PBEsol on HSE06 geometries predicts that an O vacancy (charge +1; spin moment 1 μB; 4.8 Å into the amorphous Al2O3 from the interface at the Ga face (0001) of Al0.25Ga0.75N; nearest its centre are O at 1.5 Å, Al at 1.6 Å and Al at 1.9 Å) in a stack of Al2O3 on (0001) Al0.25Ga0.75N (remark: atoms' shifts narrowly missed their lab check; one small model of the interface; the glass has partly ordered; atoms move off their sites) has a defect-induced O 1s core-level binding-energy shift without final-state effects, for an individual atom 3.2 Å from the defect centre of 0.29 eV, a defect-induced Al 2p core-level binding-energy shift without final-state effects, for an individual atom 3.4 Å from the defect centre of 0.33 eV, a defect-induced O 1s core-level binding-energy shift without final-state effects, for an individual atom 3.5 Å from the defect centre of 0.47 eV and a defect-induced O 1s core-level binding-energy shift without final-state effects, for an individual atom 3.6 Å from the defect centre of 0.04 eV. harmonic transition-state theory on rev-vdW-DF2 predicts that bond cleavage in adsorbed AlH3(N(CH3)3) yielding the adsorbates AlH3 and N(CH3)3 on aluminum-terminated RuAl(100) (remark: this method missed its lab check on barriers) has a log10 of the forward rate constant in s⁻¹ at 200 °C of 6.8, a log10 of the forward rate constant in s⁻¹ at 300 °C of 8.1, a log10 of the forward rate constant in s⁻¹ at 400 °C of 9.0, a log10(k_rev/s⁻¹) at 300 °C, per site at unit coverages of 8.3 and a log10 of the reactive sticking probability at 300 °C of 0.0. optB88-vdW//rev-vdW-DF2 gives the elementary step NH2NH* → NH2N* + H* at the N/Ti-terminated (100) surface of TiN (remark: not checked against measurements) a ΔrE for separately adsorbed species of 1.07 eV. rev-vdW-DF2 gives PO/Al3Ti(110) (Al-terminated) a shortest O–Al bond length between adsorbate and surface of 1.87 Å, a shortest O–Ti bond length between adsorbate and surface of 2.21 Å, a shortest P–Al bond length between adsorbate and surface of 2.42 Å, a shortest P–Ti bond length between adsorbate and surface of 2.55 Å and a d_O–P of the adsorbed species of 1.72 Å. r²SCAN ΔSCF gives an O atom (bonded to 1 Ti at 1.96 Å and 2 Hf at 2.00 to 2.13 Å; 2.7 Å from the defect's centre; 1.9 Å into the amorphous HfO2 from the electrode's outer plane) at interstitial F (1.8 Å into the amorphous HfO2 from the electrode's outer plane) in a stack of amorphous HfO2 and amorphous SiO2 between TiN(001) electrodes with 1.7 more O per nm² (remark: atoms' shifts narrowly missed their lab check; one small model of the interface; includes a wider rearrangement of the stack; the shift's zero is unsure by a few tenths of an eV) an O 1s core-level shift relative to the mean binding energy 3 to 5.5 Å from the metal in defect-free amorphous HfO2 of -0.92 eV. ωB97M-V/SMD//B3LYP-D4 predicts that Ge-H bond breaking on germanium with H2O as the attacking species (GeH(GeH3)F-H cluster, aq.) (associative route in pure H₂O, 3 explicit waters in addition to the reactants) (remark: this method missed its lab check; ωB97M-V's barriers for Ge and SiGe are far above those from measured etch rates) has a Gibbs free energy of activation ΔG‡ at 25 °C for the greatest climb from the reactants or any previously reached minimum of 142.3 kJ mol⁻¹ and a per-bond log10 TST rate (rate in s⁻¹) in water alone at T = 25 °C of -12.1. DFT-r2SCAN predicts that B on Ga's site next to F on N's site in wurtzite GaN (P63mc) (charge +2, Cs symmetry, local vibrational mode: the 9th highest of 9, in a phonon gap) (remark: its lab check passed, but had no case like this) has a harmonic vibrational frequency shift on substituting ¹⁰B for the defect's ¹¹B of 3.7 cm⁻¹. HSE06 ΔSCF on r²SCAN+rVV10 geometries predicts that a Hf atom (bonded to 4 N, and to 2 O of the surface) of intact adsorbed Hf(NEtMe)4 on pristine monoclinic HfO2(-111) (surface concentration Γ = 0.76 nm⁻²) (remark: not checked against measurements; less sure for a transition metal in a compound) has a Hf 4f7/2 BE shift (ref. Hf bound to 4 N in gaseous TEMAH) of 0.50 eV. r²SCAN+rVV10 gives polar orthorhombic (Pca21) ZrO2 with Sr on 3.12% of the cation sites and compensating vacancies on 1.56% of the O sites ((001) film at +1% biaxial strain, one quasi-random Zr31SrO63 cell, uniform polarization reversal with the polar and spacer layers swapping roles) (remark: not checked against measurements) a total energy change on polarization reversal with the dopant configuration frozen of 17.7 meV per formula unit and a Ps = ΔP/2 along the c axis of 45.4 μC cm⁻². DFT-r2SCAN predicts that an O atom (bonded to 3 In and 1 Zn; 3.76 Å from the defect) at interstitial H (charge +1; as a hydroxyl; nearest metals Ga at 2.5 Å, In at 2.6 Å, In at 2.6 Å, Zn at 2.8 Å and In at 2.9 Å) in amorphous phase of In-Ga-Zn-O with 2:1:1 cation stoichiometry (remark: not checked against measurements; a learned potential made the glass; without the cell's charged background, about 0.2 eV higher per unit of positive charge; with the core hole its sign may differ) has a ΔEB(O 1s, initial state) with respect to the pristine-film O average of 0.19 eV and an initial-state O 1s core-level shift (CLS) from the same atom's binding energy in the pristine structure of 0.00 eV. r²SCAN-D4/SMD//B3LYP-D4 gives the solution-phase reaction HF + Si(OH)3(CH2SiH3) → SiH3(CH3) + SiF(OH)3 (solvent: water) (in pure water, 1 M undissociated molecules, continuum solvation only) (remark: checked against only a few measurements; the continuum hydrates HF too weakly) a Gibbs free energy of reaction at 25 °C of -136.6 kJ mol⁻¹. RPBE//rev-vdW-DF2 predicts that the elementary step CH3N(CH2)CH3* → CH3N(CH)CH3* + H* at the Al/Co-terminated (110) surface of CoAl has an energy barrier for the surface reaction from the adsorbed initial state of 0.26 eV. LAK on r²SCAN geometries predicts that a Ga atom (bonded to 4 O; 3.70 Å from the defect) at interstitial H (charge -1; as H on metal; nearest metals Ga at 1.7 Å, In at 1.9 Å, In at 3.0 Å, Ga at 3.0 Å and In at 3.2 Å) in amorphous In-Ga-Zn oxide (In:Ga:Zn = 2:1:2) (remark: such values missed their lab check; a learned potential made the glass; usually not the lowest form at this charge) has a gallium-71 quadrupolar coupling C_Q of 20.9 MHz. scalar-relativistic r²SCAN predicts that the C–Zn pair (neutral atoms, isolated) (lowest-lying state found, unrestricted orbitals) (remark: spin-contaminated, so the true ground state's may differ) has an excess of α over β electrons at an interatomic distance of 1.8 Å of 2. a collision-limit estimate on r²SCAN-D4//PBE0-D3(BJ) with Lindemann falloff predicts that the gas-phase reaction Rh(CH2CHCH2)(CO)2 → Rh(CO)2 + CH2CHCH2 (remark: not checked against measurements) has a lg(k_upper / s⁻¹) at 300 °C, 100 Pa of N2 of -8.1. LAK on r²SCAN geometries gives an O atom (bonded to 2 In and 2 Zn at 1.99 to 2.27 Å) in amorphous indium-zinc oxide (1:5 In:Zn) (defect-free, melt-quenched sample 2) (remark: such values missed their lab check; a learned potential made the glass) a C_Q(¹⁷O) of 2.14 MHz. HSE06 on r²SCAN geometries gives an In atom (bonded to 6 O; 3.86 Å from the defect) at an O vacancy holding one H (charge -1; as H on metal; the missing O was bonded to 2 In and 1 Ga; nearest metals Ga at 1.8 Å, In at 2.2 Å, In at 2.5 Å, Ga at 3.2 Å and In at 3.5 Å) in amorphous InGaZnO4 of low density (5.24 g/cm³) (remark: such values missed their lab check, which had only other elements; a learned potential made the glass; metals trap two of the electrons, and in HSE06 such forms are almost never as stable as charge +1; includes a lasting rearrangement of the glass) a QCC C_Q for In-115 of -151 MHz. ωB97M-V//ωB97X-D3(BJ) predicts that the gas-phase dissociative ionization e⁻ + AlH2(CF3) → AlH(CF3) + H⁺ + 2 e⁻ (remark: not checked against measurements) has a thermodynamic threshold energy at 0 K of 17.08 eV. harmonic transition-state theory on r²SCAN+rVV10//rev-vdW-DF2 gives the reaction SiHI* → SiH* + I* on Si-terminated TaSi2(10-12) (remark: the same calculation in rev-vdW-DF2 missed its lab check on barriers; the surface itself rearranges) a log10(k_rev/s⁻¹) at 300 °C, per site at unit coverages of 2.6. transition-state theory on r²SCAN+rVV10 predicts that the reaction Ru(EtCp)2 → C14H17Ru* + H* (by C-H scission; Ru(EtCp)2 = bis(ethylcyclopentadienyl)ruthenium) at a full inhibitor layer of 3-hexyne (bound by hexyne → C6H9* + ½ H2; 3.2 per nm²) on bare Ru(0001) surface (lateral cell area 1.57 nm², under 10 Pa of gas) (remark: not checked against measurements; an unconfirmed saddle; assumes that the H is carried off; with estimated vibrations) has a lg(r_net / s⁻¹) per site, competing pathways excluded, T = 150 °C of -12.5, a lg(r_net / s⁻¹) per site, competing pathways excluded, T = 250 °C of -10.4 and a lg(r_net / s⁻¹) per site, competing pathways excluded, T = 350 °C of -9.0. harmonic transition-state theory on rev-vdW-DF2 predicts that the decomposition of surface-bound CO2 to surface-bound CO and oxygen adatom on Mo(111) (remark: this method missed its lab check on barriers) has a log10 of the forward rate constant in s⁻¹ at 200 °C of 7.4, a log10 of the forward rate constant in s⁻¹ at 300 °C of 8.4, a log10 of the forward rate constant in s⁻¹ at 400 °C of 9.1, a log10(k_rev/s⁻¹) at 300 °C, per site at unit coverages of 2.6 and a log10 of the reactive sticking probability at 300 °C of 0.0. r²SCAN+rVV10 gives HfI4 on a β-Si3N4(0001) substrate with NH2 and NH areal densities of 6.0 and 6.0 nm⁻², respectively (associative (non-dissociative) adsorption at 0.67 nm⁻²) a shortest bond from adsorbate Hf to surface N of 2.20 Å, a shortest donor-H-to-acceptor distance in N-H···I hydrogen bonds from the surface of 2.81 Å and a largest Δd(Hf-I) on adsorption of 0.148 Å. rev-vdW-DF2//r²SCAN+rVV10 predicts that the reaction CH3(g) + H* → CH4(g) (abstraction by a radical) at a surface P atom on H-covered In0.5Ga0.5P(001)-2×2 (one hydrogen atom per dimer, 1.28 nm² surface cell) (remark: not checked against measurements; one random arrangement of the alloy) has an adsorption energy prior to reaction, negative for binding of -0.13 eV, an energy of reaction between isolated reactants and isolated products of -1.52 eV, a reaction energy to the adsorbed product state, referenced to the separated reactants, before desorption of -1.66 eV and an energy needed to release the adsorbed product into the gas phase of 0.14 eV. DFT-r2SCAN predicts that the Mn-N pair (Mn on Al's site and interstitial N) in cubic aluminum (Al) (Fm-3m) (supercell of 108 sites, pair distance 4.33 Å, 1 shared host neighbour, N with 4 neighbouring Al) has a local magnetic moment on Mn of 3.27 Bohr magnetons and a local magnetic moment on N of 0.00 Bohr magnetons. rev-vdW-DF2 predicts that an ordered monolayer of the thiol C11H24OS (R-SH → RS* + H*, R = 11-hydroxyundecyl, H* on a surface anion) on bare (111)-oriented Cu2O surface (Γ = 4.84 molecules nm⁻², 3/cell) (remark: this kind of calculation missed its lab check; a non-stoichiometric surface may be more stable; the molecules pull a cation off the surface, and may etch it) has a z_max(molecules) − z_max(uncoated surface), excluding H atoms of 14.6 Å. HSE06 on r²SCAN geometries gives an In atom (bonded to 5 O; 3.66 Å from the defect) at interstitial H (charge +1; as a hydroxyl; nearest metals Ga at 2.3 Å, Zn at 2.4 Å, Zn at 2.5 Å, Zn at 2.6 Å and In at 3.1 Å) in amorphous In-Ga-Zn oxide (In:Ga:Zn = 1:1:2) (remark: such values missed their lab check, which had only other elements; a learned potential made the glass; the sign means little, as η is near 1) a QCC C_Q for In-115 of 89 MHz. DFT-r2SCAN predicts that the Al-terminated θ-CuAl2(110) / MnP-type NiSi(010) junction (listed from the bottom up, matched at 4:3 surface cells, strained by up to 2.5%, each crystal's close-packed rows turned from the last one's by 13°) (remark: an idealized interface) has an interlayer spacing (between the lower CuAl2 and the upper NiSi) of 1.38 Å, a minimum Al–Si separation between the underlying CuAl2 and the overlying NiSi of 2.63 Å, a minimum Al–Ni separation between the underlying CuAl2 and the overlying NiSi of 2.33 Å, a minimum Cu–Si separation between the underlying CuAl2 and the overlying NiSi of 2.25 Å and a minimum Cu–Ni separation between the underlying CuAl2 and the overlying NiSi of 2.54 Å. r²SCAN on r²SCAN+rVV10 geometries predicts that a surface O atom (bonded to H and Si, and to Hf of the adsorbate; level with the adsorbate-free surface's top heavy atom) beside the adsorbed product of the step O-HfCl3* + HCOOH → O-HfCl2(O2CH)* + HCl (earlier: HfCl4 binds at O-H and loses Cl as HCl) on SiO2(101) (α-cristobalite, single SiOH: 4.9 nm⁻²) (surface concentration Γ = 0.61 nm⁻²) (remark: the product may have lower forms) has an O Bader charge (ground state) of -1.46 e and a Bader charge on O in the core-hole state, including the charge of the hole of -0.92 e. B2GP-PLYP-D3(BJ)//ωB97X-D3(BJ) gives the gas-phase dissociative electron attachment e⁻ + OiPr → iPr⁻ + O (parent molecule: isopropoxyl radical) (remark: not checked against measurements) a thermodynamic threshold energy at 0 K of 4.14 eV. r²SCAN-D4/SMD//B3LYP-D4 predicts that the aqueous cleavage of the Si-O bond of Si(OSiH3)3-OSiH3 (a cluster model of SiO2) by H3PO4 (3 further explicit waters, etchant at 1 mol/L, associative path) (remark: this method missed its lab check) has a reactant-complex free energy at 25 °C, referenced to the free reactants of 29.4 kJ mol⁻¹, a relative free energy ΔG of the adduct IM1 at 25 °C (separated reactants taken as zero) of 63.0 kJ mol⁻¹, a ΔG of TS2 vs. separated reactants (H transfer, 25 °C) of 70.2 kJ mol⁻¹, a Gibbs free energy of the second intermediate (adduct) relative to the separated reactants at 25 °C of 73.9 kJ mol⁻¹ and a Gibbs free energy change from the separated reactants to the product complex at 25 °C of 33.5 kJ mol⁻¹. r²SCAN+rVV10//rev-vdW-DF2 predicts that NH(a) → H(a) + N(a) on the Si-terminated (111) face of the C54 polymorph of TiSi2 (remark: not checked against measurements) has a ΔrE for separately adsorbed species of -0.13 eV. DFT-HSE06 predicts that amorphous In2O3 with one O atom replaced by N (at an O site with original In–O bond lengths of 2.09, 2.14 and 2.17 Å, EF at the CBM, referenced to ½N2 and ½O2) (remark: a learned potential made the glass; not checked against measurements, and a related check on crystals missed; one site in one model) has a defect formation energy, q = +1 of 4.10 eV and a defect formation energy, q = -1 of 4.39 eV.